InGaAl2Sb4 (Cm) by PBEsol → volume per atom 30 Å³ per atom